Computed values

Within r2SCAN meta-GGA, Ag2GeS3 [Cc, no. 9] is found to have a density of 4.89 g/cm³, an energy above competing phases of -6 meV/atom and a cohesive energy of 3.38 eV/atom. When Ag2GeS3 (orthorhombic, Cmc21) is measured, the density is 4.82 g/cm³ (experimental). Within PBEsol, harmonic, LiPrPb6 [Fm-3m, no. 225] (element: Li) is found to have a lowest optical phonon at Γ (negative if imaginary) by PBEsol of 30 cm⁻¹, a highest phonon at Γ without the LO shift by PBEsol of 138 cm⁻¹, a lowest phonon among the waves that double the cell (negative if imaginary) by PBEsol of 25 cm⁻¹, a most imaginary phonon (negative, or 0 if there is none) by PBEsol of 0 cm⁻¹, a top of the phonon spectrum by PBEsol of 138 cm⁻¹ and a mean phonon frequency by PBEsol of 71 cm⁻¹.